Computed values

When Cu2Ga2TeSe3 (C2) is calculated with r2SCAN, the volume is 23.1 Å3/atom. We ran Boltzmann equation in r2SCAN on zinc-blende CoO (F-43m) (remark: without scattering by spins) and found that its max/min LTC anisotropy at 300 K (DFT-r2SCAN + BTE) is 1.00, its minimum over directions of the lattice thermal conductivity κl at 300 K from r2SCAN Boltzmann transport is 45.74 W/m-K and its mean phonon thermal conductivity at 300 K calculated with the r2SCAN functional is 45.7 W/m-K. We ran linear response in r2SCAN on Ca (Im-3m) and found that its electron-phonon interaction constant λ is 0.20. When Zn2TeS (I-42d) (temperature: 300) is calculated with Boltzmann equation in r2SCAN, the r2SCAN BTE lattice thermal conductivity at 300 K, averaged over x, y and z is 14.31 W/m-K, the lowest directional κL at 300 K (r2SCAN) is 14.2 W/m-K, the max/min LTC anisotropy at 300 K (DFT-r2SCAN + BTE) is 1.02, the mean relative phonon linewidth at 300 K (BTE, r2SCAN) is 1.53 % and the coherence fraction κC/(κP + κC) at 300 K from r2SCAN BTE calculations is 0.95 %.